First-principles data

## CuNO₃ (copper(I) nitrate) (R3̄c)
HSE results
calculated smallest direct gap: 1.533 eV